DFT results

formula  space group  case  theory  remark  result
TiTaGe4  F222  (311) surface, slab: large  DFT-r2SCAN  -  r2SCAN-calculated hydrogen adsorption energy ΔE_H -0.26 eV
hexagonal Pd2Bi3  P6_3/mmc, no. 194  (0001) surface, slab: large  DFT-r2SCAN  -  r2SCAN-calculated hydrogen adsorption energy ΔE_H 0.30 eV; r2SCAN-calculated adsorption energy E_ads for CO -0.43 eV; r2SCAN adsorption energy of H relative to that of CO 0.73 eV
ZrTaSi4  F222  slab: large  DFT-r2SCAN  -  r2SCAN-calculated hydrogen adsorption energy ΔE_H -0.19 eV; r2SCAN-calculated sulfur adsorption energy ΔE_S -2.22 eV; E_ads(H) − E_ads(S) (r2SCAN) 2.03 eV
Ti2GeSi3  C2  -  DFT-r2SCAN  −0.25 eV and −0.55 eV on other faces  r2SCAN-calculated hydrogen adsorption energy ΔE_H -0.22 eV
Ni3ZnB2  C2/m  (001) surface, slab: large  DFT-r2SCAN  -  r2SCAN-calculated hydrogen adsorption energy ΔE_H -0.23 eV; r2SCAN-calculated adsorption energy E_ads for CH3 0.45 eV; r2SCAN adsorption energy of H relative to that of CH3 -0.67 eV
orthorhombic MnNi8Ga7  Pmmm, no. 47  (010) surface, slab: large  DFT-r2SCAN  -  r2SCAN-calculated hydrogen adsorption energy ΔE_H -0.19 eV; r2SCAN-calculated chlorine adsorption energy ΔE_Cl -0.72 eV; E_ads(H) − E_ads(Cl) (r2SCAN) 0.52 eV
cubic Li3Ge  Fm-3m, no. 225  (111) surface, slab: large  DFT-r2SCAN  -  r2SCAN-calculated hydrogen adsorption energy ΔE_H -0.29 eV; r2SCAN-calculated adsorption energy E_ads for CH3 0.86 eV; r2SCAN adsorption energy of H relative to that of CH3 -1.15 eV
Ni3Ir2Zn4GeSb  P3m1  (0001) surface  DFT-r2SCAN  -  r2SCAN-calculated hydrogen adsorption energy ΔE_H -0.17 eV; r2SCAN-calculated adsorption energy E_ads for CO -1.05 eV; r2SCAN adsorption energy of H relative to that of CO 0.88 eV
tetragonal Zr3Os2Hg2  I4/mmm, no. 139  (001) surface, slab: large  DFT-r2SCAN  -  r2SCAN-calculated hydrogen adsorption energy ΔE_H 0.47 eV
tetragonal Ti4MnCu3Cd2  P4mm, no. 99  (001) surface, slab: large  DFT-r2SCAN  -  r2SCAN-calculated hydrogen adsorption energy ΔE_H 0.27 eV
orthorhombic Hf3Si2As4  Pmmn, no. 59  (001) surface, slab: large  DFT-r2SCAN  -  r2SCAN-calculated hydrogen adsorption energy ΔE_H -0.45 eV
TiSiS  I4/mmm  (001) surface  DFT-r2SCAN  -  r2SCAN-calculated hydrogen adsorption energy ΔE_H 0.52 eV
Li2TiB4  R-3m  (0001) surface, slab: large  DFT-r2SCAN  -  r2SCAN-calculated hydrogen adsorption energy ΔE_H 0.22 eV; r2SCAN-calculated adsorption energy E_ads for CH3 0.95 eV; r2SCAN adsorption energy of H relative to that of CH3 -0.73 eV
tetragonal HfTiCN  P4/nmm, no. 129  (001) surface, slab: large  DFT-r2SCAN  -  r2SCAN-calculated hydrogen adsorption energy ΔE_H 0.29 eV
tetragonal Hf3Zr3Os4Hg3  I4mm, no. 107  (001) surface, slab: large  DFT-r2SCAN  -  r2SCAN-calculated hydrogen adsorption energy ΔE_H 0.46 eV
η′-Cu6Sn5  -  (112) surface, slab: large  DFT-r2SCAN  -  r2SCAN-calculated hydrogen adsorption energy ΔE_H -0.10 eV; r2SCAN-calculated adsorption energy E_ads for CO -0.94 eV; r2SCAN adsorption energy of H relative to that of CO 0.84 eV
monoclinic Ni5IrTe4  Pm, no. 6  (001) surface, slab: large  DFT-r2SCAN  -  r2SCAN-calculated hydrogen adsorption energy ΔE_H -0.48 eV; r2SCAN-calculated sulfur adsorption energy ΔE_S -0.04 eV; E_ads(H) − E_ads(S) (r2SCAN) -0.44 eV
orthorhombic Ti7C6N  Immm, no. 71  -  DFT-r2SCAN  -  r2SCAN-calculated hydrogen adsorption energy ΔE_H -0.41 eV
Au2CuAl  Fm-3m  (110) surface  DFT-r2SCAN  -  r2SCAN-calculated hydrogen adsorption energy ΔE_H 0.05 eV; r2SCAN-calculated adsorption energy E_ads for CO -0.81 eV; r2SCAN adsorption energy of H relative to that of CO 0.87 eV
monoclinic ordered NiGe0.75Si0.25  P2_1/m, no. 11  (012) surface  DFT-r2SCAN  -  r2SCAN-calculated hydrogen adsorption energy ΔE_H -0.60 eV; r2SCAN-calculated oxygen adsorption energy ΔE_O -0.17 eV; E_ads(H) − E_ads(O) (r2SCAN) -0.43 eV
orthorhombic PtSi  Pnma  (011) surface  DFT-r2SCAN  -  r2SCAN-calculated hydrogen adsorption energy ΔE_H -0.82 eV
tetragonal Ba2LaV2O7  I4/mmm, no. 139  (001) surface, slab: large  DFT-r2SCAN  -  r2SCAN-calculated hydrogen adsorption energy ΔE_H 0.32 eV
TiBi2  Fddd  (111) surface, slab: large  DFT-r2SCAN  -  r2SCAN-calculated hydrogen adsorption energy ΔE_H -0.31 eV; r2SCAN-calculated nitrogen adsorption energy ΔE_N -0.50 eV; E_ads(H) − E_ads(N) (r2SCAN) 0.19 eV
monoclinic Ni4O3  P2/m, no. 10  (110) surface, slab: large  DFT-r2SCAN  -  r2SCAN-calculated hydrogen adsorption energy ΔE_H -0.36 eV; r2SCAN-calculated sulfur adsorption energy ΔE_S -1.85 eV; E_ads(H) − E_ads(S) (r2SCAN) 1.49 eV